Computed values

compound; system; method; remark; abs(ΔE) between the two domains [eV]
aluminum replacing hafnium paired with a vacancy of oxygen at the 180-degree domain wall on (100) in polar orthorhombic (Pca21) HfO2; with the tetragonal pattern reversed and the polar layers in register, charge +1, defect at (0, 0, 0) and (-0.25, -0.25, -0.25) of the non-polar parent's cell, 3-fold O site, one defect per 51 Å² of wall; r2SCAN+rVV10; "not checked against measurements; the defect partly reverses its neighbours; uncorrected for its images' field, which can attract the wall; the defect changes its form as the wall passes"; 0.005